First-principles data

Compound	Space group	Case	Method	Remark	Result
orthorhombic Cu2SnTe3	Imm2	at 3 GPa	DFT (r2SCAN)	-	lowest optical phonon at the zone centre (negative if imaginary) 43.80 cm⁻¹
LaAuO2	R-3m	at 8 GPa	DFT (PBEsol)	-	volume 17.7 Å³/atom
tetragonal Fe5NiGa2	I4/mmm	-1% biaxial strain in the (100) plane	DFT (r2SCAN)	-	volume 11.8 Å³/atom
tetragonal NaIn3P2Te2	P-4m2	-	CHGNet 0.3.0+D3(BJ) (machine-learned potential)	without LO-TO splitting	highest zone-center phonon 249 cm-1
tetragonal Zn5Cu4	I4/mmm	at 16 GPa	DFT (PBEsol)	-	volume 11.3 Å³/atom
CdAgGaSe2S	P1	-	PET-OMat-S (machine-learned potential)	-	lowest optical phonon at the zone centre (negative if imaginary) 32.66 cm⁻¹
SrMnRuP2	I-4m2	-	DFT (r2SCAN)	not the ground state; doubtful: it relaxed to a cell whose proportions differ from the given one's by over 8%	volume 18.3 Å³/atom
rhombohedral ordered Sn0.5Ge0.3Si0.2	R3m	-	r2SCAN+rVV10	-	computed band gap 0.00 eV
orthorhombic Nb3TiCN2	Imm2	-	DFT (r2SCAN)	-	resistivity at 300 K 66.3 μΩ cm
trigonal MgZn2SeTe2	P3m1	+2.4% uniaxial strain along [0001]	DFT (PBEsol)	-	volume 27.9 Å³/atom
Ca6MgCd3InGa	I4mm	-	SevenNet-l3i5 (machine-learned potential)	-	formation energy -0.34 eV/atom
monoclinic CaIn4Bi2	C2/m	-	DFT (PBEsol)	-	density of states within about 0.4 eV of the Fermi level 0.483 states/eV per atom
cubic MoAs2	Fd-3m	-	DFT (PBEsol)	-	density of states within about 0.2 eV of the Fermi level 0.773 states/eV per atom
Sn3SiO8	Cmmm	-	rigid-ion Morse (force field)	-	volume 11.0 Å³/atom
monoclinic CdAu2F8	C2/m	-	r2SCAN+rVV10	doubtful	hole mass (harmonic mean over directions) 3.025 m_e
NaLaSSe	R3m	-	PET-OMat-S (machine-learned potential)	-	formation energy -1.81 eV/atom
PF3	Ama2	at 1.5 GPa	PBEsol+D3(BJ)	without LO-TO splitting	highest zone-center phonon 792 cm-1
MnP-type PtGe	Pnma	+0.75% biaxial strain in the (100) plane	DFT (r2SCAN)	without LO-TO splitting	highest zone-center phonon 249 cm-1
monoclinic ordered In0.5Al0.5S0.5Te0.5	Pm	-1% biaxial strain in the (001) plane	DFT (PBEsol)	-	lowest optical phonon at the zone centre (negative if imaginary) 37.38 cm⁻¹; mean electronic relative permittivity 13.98; long-wavelength refractive index (mean over directions) 3.739
cubic Ca2NiSbO6	Fm-3m	-	PBEsol+DMFT	-	computed band gap 0.00 eV
LaYO2Te	I4mm	-	SCAN+rVV10	-	electron effective mass 7.54 m_e
monoclinic ordered In0.5Al0.5P0.25Sb0.5As0.25	C2	-	DFT (PBEsol)	-	lowest optical phonon at the zone centre (negative if imaginary) 55.66 cm⁻¹
Sb2Te	P4/nmm	-	r2SCAN+D3(BJ)	-	volume 31.8 Å³/atom
tetragonal Gd2YAg2Al	I4mm	-	hybrid DFT (HSE06)	-	formation energy -0.34 eV/atom